Computed values

Ga$_3$NP$_2$ in No. 25
functional: GGA-PBEsol
softest optical mode frequency at q = 0 (negative if unstable): 77.13 1/cm